## Cr4Ta4TiHf3 (#10)
PBEsol results
E_form: 0.17 eV atom⁻¹

## Li2SiO3 (#36)
r2SCAN results
E_form: -2.78 eV atom⁻¹
measured: formation enthalpy -1648.1 kJ/mol, or -2.8469 eV/atom (298 K)

## Cu4Sr4SbAs3 (#107)
PBEsol results
E_form: -0.68 eV atom⁻¹

## Mg2PbGe3Sn2Se8 (#12)
r2SCAN results
E_form: -0.56 eV atom⁻¹

## Sn5SiN8 (Pm)
MACE-MPA-0 (machine-learned potential) results
E_form: 0.06 eV atom⁻¹

## Sc8AlInBi2N4 (Imm2)
PET-OMAD-S (machine-learned potential) results
E_form: -1.30 eV atom⁻¹

## Zn2CdO3 (#9)
PBEsol results
E_form: -1.30 eV atom⁻¹

## BiInSc4N2 (#187)
PET-MAD-S 1.6 (machine-learned potential) results
E_form: -1.34 eV atom⁻¹

## GaIn3La4O12 (#2)
PBEsol results
E_form: -2.65 eV atom⁻¹

## AlGaPSb (#10)
r2SCAN results
E_form: -0.12 eV atom⁻¹

## Cu5Ni3 (#65)
r2SCAN results
E_form: 0.06 eV atom⁻¹

## Na2MoCl2F4 (C2/m)
PBEsol results
E_form: -2.21 eV atom⁻¹